Simulation summary

Formula	Case	Theory	Remark	Result
hydroxylated monoclinic HfO$_2$($\bar{1}$11) slab carrying 2.3 bridging and 2.3 terminal OH groups per square nanometer	band of the O-H stretch of hydrogen-bonded OH bonded to two Hf (the 2nd highest in wavenumber of 3 such; one mode per cell) at the reacting site after the step (O)2HfCl2* + H2O → (O)2HfCl(OH)* + HCl (earlier: HfCl4 binds at O-H and loses Cl as HCl, then the grafted group loses Cl as HCl to another O-H), cell covering 1.3 square nanometres	r²SCAN+rVV10	not checked against measurements; the product may have lower forms	I$_{IR}$ per cell (E ⊥ surface) 28 km/mol
a shorted capacitor of polar (Pca21) Hf0.5Zr0.5O2 (001) between Mo(110) electrodes	10 cation planes thick, ordered alloy, bcc Mo strained to fit the film, abrupt single-domain model, polarization counted from cubic fluorite	HSE06 band edges on the r²SCAN+rVV10 line-up	this method missed its lab check	electron Schottky barrier height with polarization pointing away from the interface 2.06 eV; Φ$_n$ (P pointing toward the interface) 1.87 eV; hole SBH at the interface on the tail side of the polarization vector 3.70 eV; Schottky barrier for holes Φ$_{Bp}$ (P toward the contact) 3.89 eV
hexagonal GaN	Y substitutional on Ga, neutral defects, 1 × 10²⁰ cm⁻³, directionally averaged	r²SCAN + T-matrix and Boltzmann transport	this method missed its lab check	k$_L$ (T = 200 K) 171 W/(m·K); k$_L$ (T = 400 K) 98.8 W/(m·K); k$_L$ (T = 600 K) 71.1 W/(m·K)
O-vacancy defect near the interface of an amorphous HfO$_2$ film on amorphous In$_2$O$_3$	2.6 Å into the amorphous In2O3 from interface 2, total charge 0, reaction: the O vacancy + H2 → 2 H on its cations	RPBE + transition-state theory with a kT/h prefactor	one path at one site in one model; may include a change elsewhere in the stack; not checked against measurements	log10 k_−1 (k_−1 in s⁻¹, reverse step, ZPE-corrected) at 125 °C 2.6; log10 k_−1 (k_−1 in s⁻¹, reverse step, ZPE-corrected) at 400 °C 7.1
a-InGaZnO$_4$	O atom (bonded to 1 Ga and 2 Zn; to 1 In, 1 Ga and 1 Zn without the defect; 2.91 Å from the defect) at an O vacancy holding one H (charge -1; as H on metal; the missing O was bonded to 1 Ga and 2 Zn; nearest metals Ga at 1.8 Å, Zn at 2.1 Å, In at 2.5 Å, Zn at 3.0 Å and Zn at 3.4 Å)	HSE06 on r²SCAN geometries	such values missed their lab check; a learned potential made the glass; metals trap two of the electrons, and in HSE06 such forms are almost never as stable as charge +1; includes a lasting rearrangement of the glass	¹⁷O NMR quadrupolar coupling parameter C_Q 5.47 MHz
amorphous Si$_3$N$_4$ film surface with NH$_2$ and NH site densities of 4.3 and 4.3 nm⁻², respectively	MoO2Cl2 adsorbed on a full inhibitor layer of butyltrihydroxysilane (bound by Si(nBu)(OH)3 + NH2* → SiC4H11O3* + NH3; 3.4 per nm²), less one molecule per cell,, cell footprint 1.16 nm²	optB88-vdW//r²SCAN+rVV10	not checked against measurements; one patch of a glass that a learned potential made; the reference layer relaxed to a lower form; the slab has a lower form	energy of molecular adsorption, with negative values meaning bound -1.35 eV
CF4 adsorbed on bare Si(100), with buckled dimers (p(2×2))	coverage 0.85 per nm², intact	rev-vdW-DF2//r²SCAN+rVV10	the same calculation in r2SCAN+rVV10 missed its lab check	adsorption energy E$_{ads}$ (negative = exothermic) -0.18 eV
HCOOH adsorption complex on clean Ru(0001)	coverage 0.99 per nm², reacted: split into CHO2 (on Ru) and H (on Ru), 1 C-H bond opened	vdW-DF2	the same calculation in r2SCAN+rVV10 missed its lab check; other products may be lower	adsorption energy of the reacted state relative to the gas-phase molecule (negative if exothermic) -0.69 eV